Within r2SCAN, a Zn atom (bonded to 4 O; 3.46 Å from the defect) at an O vacancy holding one H (charge +1; as H on metal; the missing O was bonded to 3 Ga; nearest metals Ga at 1.6 Å, Ga at 2.7 Å, Ga at 3.2 Å, Ga at 3.4 Å and Zn at 3.4 Å) in amorphous Ga-Zn-O with Ga:Zn = 2:1 (remark: not checked against measurements; a learned potential made the glass; without the cell's charged background, about 0.2 eV higher per unit of positive charge; with the core hole its sign may differ) is found to have an initial-state chemical shift of the Zn 1s binding energy from its mean in the defect-free film of 0.49 eV and an initial-state ΔBE(Zn 1s) vs. the same atom without the defect of -0.10 eV.
Within r2SCAN with half a core hole, an O atom (neighbours Ga at 1.83 Å (which has 4 O), Zn at 1.92 Å (4 O), In at 2.09 Å (6 O)) in amorphous In-Ga-Zn oxide (In:Ga:Zn = 1:1:4) (defect-free, quenched sample 6, 1 eV broadening, energy scale calibrated to ZnO's measured peak) (remark: such values missed their lab check; a learned potential made the glass) is found to have an oxygen K-edge XAS onset (0.25 Mb cross-section threshold) of 532.14 eV, a centre of gravity of the oxygen K-edge X-ray absorption spectrum over 528–548 eV of 538.67 eV, an O K-edge XAS peak position (1st of 2 peaks) of 536.1 eV and an absorption peak position E_peak at the O K edge (peak 2 of 2) of 539.8 eV.
6-layer MoS2 with AbA CaC AbA CaC AbA BcB stacking (sites lettered from the bottom, anions in capitals) was studied in rev-vdW-DF2 (remark: not checked against measurements), where its valence band edge referenced to the upper vacuum level equals -5.597 eV and its E_CBM − E_vac (top side) equals -4.678 eV.
A C atom (in C9H24HfN3; bonded to 3 H and C; one of 3 alike) of the adsorbed product of the step O-H* + Hf(NEtMe)4 → O-Hf(NEtMe)3* + HNEtMe on hydroxylated wurtzite ZnO(10-10), with 3.0 terminal OH, 3.0 bridging OH and 3.0 H2O per nm² (coverage 0.75 per nm²) was studied in HSE06 ΔSCF on r2SCAN+rVV10 geometries (remark: not checked against measurements; the product may have lower forms), where its carbon 1s core-electron binding energy shift (ΔCEBE) from the C site with 3 H and one C as bonded neighbours in an isolated TEMAH molecule equals -0.95 eV.
titanium aluminide (P4/mmm) (L10 structure, under a constant hydrostatic tension of 2 GPa, in tension along [001], other stresses relaxed, stress and strain counted from the hydrostatic state) was studied in r2SCAN, where its interatomic distance of the most elongated Ti-Al neighbor pair at 0% strain in tension equals 2.858 Å, its interatomic distance of the most elongated Ti-Al neighbor pair at 1% strain in tension equals 2.869 Å and its interatomic distance of the most elongated Ti-Al neighbor pair at 2.5% strain in tension equals 2.885 Å.
Within r2SCAN molecular dynamics, one impact of a neutral 25 eV Ne atom on amorphous SiO2 surface with a free OH density of 1.4 nm⁻² (incident along the normal, aimed at a point 0.1 Å from the highest Si atom, on a line that passes 1.28 Å from O at the top and 1.96 Å from H 0.1 Å above the top, slab at 0 K) (remark: the total energy wasn't well conserved; one trajectory, not a mean; a learned potential made the glass) is found to have a final KE of the retained atoms (t = 276 fs) of 8.17 eV, a ΔE_pot at end of run (276 fs) of 5.58 eV and an energy lost to the surrounding solid (modeled as damping) by the end of the simulation at 276 fs of 4.21 eV.
Within ωB97M-V/SMD//B3LYP-D4, the aqueous cleavage of the Si-H bond of SiH2(NH2)-H (a cluster model of hydrogen-rich nitride or polysilazane) by HF (3 further explicit waters, etchant at 1 mol/L, associative path) (remark: this method missed its lab check; probably overstates the barrier, as another protonated group would leave first) is found to have a ΔG‡(25 °C, largest rise from reactants or any earlier minimum) of 102.8 kJ mol⁻¹, a per-bond log10 TST rate (rate in s⁻¹) for 1 M etchant at T = 25 °C of -5.2 and a dilute-limit log k at 25 °C (k = second-order Eyring rate constant per bond in M⁻¹ s⁻¹) of 3.2.
F at the Σ5 (210)[001] symmetric tilt grain boundary in bcc W (substituting on the most open W site, one solute atom per 0.90 nm²) was studied in r2SCAN (remark: this method missed its lab check; the solute relaxes over 1 Å off that site), where its solute binding energy relative to a substitutional site in bulk W, negative if bound equals -1.59 eV.
polar orthorhombic ZrO2 (space group Pca2_1) with 6.25% of the cations replaced by Sc and 3.12% of the anions replaced by H (stress-free, one quasi-random Zr30Sc2O62H2 cell) was studied in PBEsol (remark: not checked against measurements), where its unit-cell edge length a equals 5.245 Å, its lattice parameter b equals 5.046 Å and its unit-cell parameter c equals 5.073 Å.
Within r2SCAN, an O atom (of a hydroxyl; neighbours Ga at 1.92 Å (which has 5 O), Ga at 1.94 Å (4 O); H at 0.988 Å; 0.99 Å from the defect) at an O vacancy holding two H (charge +2; as one H on metal and a hydroxyl; the missing O was bonded to 3 Ga; nearest metals Ga at 1.9 Å, Ga at 2.0 Å, Ga at 2.1 Å, Zn at 3.0 Å and Ga at 3.1 Å) in amorphous Ga-Zn-O with Ga:Zn = 5:1 (remark: not checked against measurements; a learned potential made the glass; without the cell's charged background, about 0.2 eV higher per unit of positive charge; with the core hole its sign may differ) is found to have an initial-state chemical shift of the O 1s binding energy from its mean in the defect-free film of 0.56 eV and an initial-state ΔBE(O 1s) vs. the same atom without the defect of 1.06 eV.
Within r2SCAN + transition-state theory with a kT/h prefactor, an N dangling bond (backed by two Si) near the interface of Si3N4 on GaN(1-100) (3.1 Å into the amorphous Si3N4 from interface 1, total charge 0, reaction: N• + H2 → N-H + H) (remark: one path at one site in one model; not checked against measurements) is found to have a log10 kf (kf in s⁻¹, ZPE-corrected) at 125 °C of 9.8, a log10 kf (kf in s⁻¹, ZPE-corrected) at 400 °C of 11.3, a common logarithm of the zero-point-corrected back-reaction rate in s⁻¹ at 125 °C of 2.3 and a common logarithm of the zero-point-corrected back-reaction rate in s⁻¹ at 400 °C of 6.9.
Within optB86b-vdW on r2SCAN geometries, Zr on Ti's site in RuTi (Pm-3m) (rich limits set by the pure elements or spontaneous vacancies, ignoring other compounds) (remark: not checked against measurements) is found to have a dissolution energy of Zr from bulk Zr (Ru-rich) of -0.97 eV and a dissolution energy of Zr from bulk Zr (Ti-rich) of 0.56 eV.
the gas-phase dissociation Co(C2Me2)(CO)2(NO)⁺ → Co(C2Me2)(CO)(NO) + CO⁺ (C2Me2: 2-butyne) was studied in ωB97M-V//ωB97X-D3(BJ) (remark: not checked against measurements; spin-contaminated), where its dissociation energy D_0 equals 8.15 eV.
Within B3LYP-D4/C-PCM, the second intermediate in the aqueous cleavage of the Ge-Si bond of Ge(OH)F2-SiH3 (a cluster model of SiGe) by HF2⁻ (3 further explicit waters, etchant at 1 mol/L, associative path; at this point: adduct) is found to have a Ge(central)–Si(leaving) bond length of 2.405 Å.
rutile-type TiO2 with 1 substitutional La on the Ti sublattice and 1 interstitial Li per 16-formula-unit cell (lowest arrangement found, stress-free, space group P1, the ideal rutile cell's axes a ≤ b, single domain at 0 K and fixed strain) was studied in PBEsol (remark: the same calculation in r2SCAN+rVV10 missed its lab check; the rutile cell is partly reconstructed; the rutile cell can't hold a distortion that may lower it; the cell is polar, so this may be a frozen ferroelectric's response; undoped rutile TiO2 comes out much too soft), where its relative permittivity εr in the c direction from the D–E chord between ±1 MV/cm equals 213, its P(1 MV/cm) − P(0) along c in the stiffer sense equals 17.59 μC cm⁻², its energy-storage density W at E = 1 MV/cm (E ∥ c, stiffer polarity) equals 8.38 J/cm³, its field-induced polarization at 1 MV/cm along c (softer field polarity) equals 20.04 μC cm⁻² and its stored energy density at 1 MV/cm along c (softer field polarity) equals 9.45 J/cm³.
Within LAK on r2SCAN geometries, a Ga atom (bonded to 4 O; 2.89 Å from the defect) at interstitial H (charge -1; as a hydroxyl; nearest metals Ga at 2.5 Å, Ga at 2.5 Å, Ga at 2.6 Å, Ga at 2.6 Å and Ga at 2.9 Å) in amorphous In-Ga-O with In:Ga = 1:5 (remark: such values missed their lab check; a learned potential made the glass; metals trap two of the electrons, and in HSE06 such forms are almost never as stable as charge +1; includes a lasting rearrangement of the glass) is found to have a quadrupole interaction constant C_Q of the ⁷¹Ga nucleus of -28.2 MHz.
An ordered monolayer of the thiol C6H5F9S (R-SH → RS* + ½ H2, R = 1H,1H,2H,2H-perfluorohexyl) on bare Ir(111) (3.14 molecules per nm², 2 per cell) was studied in r2SCAN+rVV10 on rev-vdW-DF2 geometries (remark: this kind of calculation missed its lab check; such changes were mostly too negative), where its work-function modification Δϕ due to the coating equals -0.52 eV.
Ge_2O≡Ge dangling bond near the Ge(001)/HfO2 interface (0.4 Å into the Ge from interface 2, the lower (001) face of Ge against HfO2, total charge 0, reaction: Ge• + HF → Ge-F + H) was studied in r2SCAN (remark: one path at one site in one model; may include a change elsewhere in the stack; not checked against measurements), where its reaction energy from isolated reactants to isolated products equals 1.48 eV.
The reaction N-H* + As(NMe2)3 → N-As(NMe2)2* + HNMe2 (first ligand exchange) on β-Si3N4(0001) functionalized with 6.0 NH2 and 6.0 NH per square nanometer (1.50 nm² cell) was studied in r2SCAN+rVV10, where its highest occupied orbital energy E_HOMO of the reacted slab (vacuum level at zero, any gaseous product desorbed) equals -4.41 eV, its position of the reacted slab's lowest empty electronic state relative to E_vac after release of any product gas equals -0.67 eV and its Δμz per cell (z outward, surface after the step minus surface before, any gaseous product removed) equals -0.13 e Å.
A surface O atom (bonded to 2 Hf, and to Si of the adsorbate; 1.3 Å below the adsorbate-free surface's top heavy atom) beside reacted SiH2 (turned into H3OSi (with OH from the slab, on O)) on amorphous HfO2 surface with OH at an areal density of 6.7 nm⁻² (coverage 0.84 per nm²) was studied in PBEsol ΔSCF on r2SCAN+rVV10 geometries (remark: its lab check passed, but had no case like this; one small patch, and a learned potential made the glass; other products may be lower), where its O 1s core ionization energy (relative to the vacuum level of the surface with no adsorbate, calibrated using one experimental peak) equals 535.90 eV and its ΔBE(O 1s) vs. the substrate peak equals 1.39 eV.
Within TASK on r2SCAN geometries, In2O3 (Ia-3) with I on 1.04% of the O sites (4.8×10²⁰ cm⁻³) (periodic array of neutral dopants, at the undoped r2SCAN lattice, no spin-orbit coupling) (remark: the same calculation in HSE06 missed its lab check) is found to have a Burstein–Moss shift of the undoped host at the same electron concentration in the rigid-band approximation of 0.768 eV, a rigid-band electron optical effective mass of the undoped host at equal carrier density of 0.345 m₀ and an unscreened plasma energy of the undoped host in the rigid-band approximation at the same electron concentration of 1.38 eV.
The reaction S(g) → S(surface) on initially bare Al(100), after adsorbing 3.1 S per nm² (1.27 nm² cell) was studied in r2SCAN+rVV10 (remark: this method missed its lab check; a rebuilt layer, which a real surface needn't reach), where its avg. reaction energy, zero to current coverage equals -5.12 eV.
Within PBEsol ΔSCF on r2SCAN+rVV10 geometries, a C atom (in C2H5Al; bonded to 2 H and Al, and to 2 Ta of the surface) of reacted AlMe2Cl (split into C2H5Al (on Ta), H (on Ta) and Cl (on Ta)) on bare Ta(110) (coverage 0.81 per nm²) (remark: not checked against measurements; other products may be lower) is found to have a ΔBE(C 1s) vs. C bonded to 3 H and Al in AlMe2Cl(g) (adsorbate-free surface work function added) of -1.73 eV.
A complex of an Al-on-Si substitution and an interstitial H atom in hafnon (hafnium orthosilicate) (in its lowest form at each charge) was studied in HSEsol (remark: the supercell may bias an open shell's anisotropy; not checked against measurements), where its slope of defect formation energy vs. (001) biaxial tensile strain, charge state +1, Fermi level at VBM equals -72 meV/%, its strain sensitivity of the defect formation energy under [100] uniaxial tensile stress, signed minimum over orientations (q = +1, Fermi level at VBM) equals -35 meV/% and its max. dE_f/dε over orientations (uniaxial stress ∥ [100], tensile ε > 0, q = +1, EF = E_VBM) equals -34 meV/%.